DFT results

Hf6Ni7Ga16 in Fm-3m was studied in DFT (r2SCAN), where its bulk modulus B equals 144 GPa.
AuRhTi in Imm2, No. 44 was studied in DFT (r2SCAN), where its bulk modulus B equals 182 GPa.
Within r2SCAN+U, Rb2CoO3 in Cmce is found to have a bulk modulus B of 37 GPa.
Fe<sub>5</sub>SnP<sub>6</sub>O<sub>24</sub> in R3, No. 146 was studied in r2SCAN+U, where its bulk modulus B equals 147 GPa.